Computed values

- triclinic H$_{4}$MnPO$_{5}$F in P$\bar{1}$, triclinic, neutral hydrogen-site vacancy (site 3 of 4), 24-atom simulation cell, with respect to the elemental phases: r2SCAN+rVV10 defect formation energy 1.45 eV
- Hf2GaN in P63/mmc, neutral O interstitial, 32-atom cell, from the pure elements: SevenNet-l3i5 (machine-learned potential) defect formation energy -2.66 eV
- orthorhombic PdNaKS$_{2}$ in Cmc2$_{1}$, orthorhombic, neutral interstitial potassium, 50-atom simulation cell, with respect to the elemental phases: PET-OMat-S (machine-learned potential) defect formation energy 0.16 eV
- InGa4As2Sb3 in Cm, neutral Sb vacancy (next to 4 Ga), 30-atom cell, from the pure elements: PET-OMAD-S (machine-learned potential) defect formation energy 2.75 eV
- tetragonal InPd$_{4}$Ca$_{2}$Sb$_{3}$ in P$\bar{4}$m2, tetragonal, neutral antimony-site vacancy (4-fold site), 30-atom simulation cell, with respect to the elemental phases: r2SCAN+rVV10+SOC (remark: doubtful: it includes the strain energy of another functional's geometry) defect formation energy 2.16 eV
- trigonal V$_{2}$CS$_{2}$ in P$\bar{3}$m1, trigonal, neutral carbon-site vacancy, 35-atom simulation cell, with respect to the elemental phases: DFT (LDA) (remark: doubtful: it includes the strain energy of another functional's geometry) defect formation energy 1.61 eV
- CuBiSeTe, neutral Se-on-Te antisite in a sheet, 32-atom cell, from the pure elements: PBEsol+D3 (remark: doubtful: it includes the strain energy of another functional's geometry) defect formation energy -0.25 eV
- orthorhombic Bi$_{2}$Pt$_{2}$HfMg in Fdd2, orthorhombic, neutral interstitial hafnium, 24-atom simulation cell, with respect to the elemental phases: optPBE-vdW (remark: doubtful: it includes the strain energy of another functional's geometry) defect formation energy 2.68 eV
- tetragonal AlZn$_{4}$Ca$_{2}$Ge$_{3}$ in P$\bar{4}$m2, tetragonal, neutral interstitial aluminum, 40-atom simulation cell, with respect to the elemental phases: DFT-PBEsol (remark: doubtful: a label or description may not fit the structure that was computed) defect formation energy 2.83 eV
- orthorhombic NiFe$_{7}$B$_{4}$ in Amm2, orthorhombic, neutral boron-site vacancy, 36-atom simulation cell, with respect to the elemental phases: DFT-PBEsol defect formation energy 1.76 eV
- hexagonal GaBa in P6$_{3}$/mmc, hexagonal, neutral antisite gallium on the barium sublattice, in the barium-rich limit, using a cell of 24 atoms: DFT-PBEsol (remark: doubtful) defect formation energy 0.75 eV
- trigonal TaHf$_{2}$S$_{5}$Te in P3m1, trigonal, neutral antisite hafnium on the tantalum sublattice, 36-atom simulation cell, with respect to the elemental phases: rVV10 defect formation energy -1.84 eV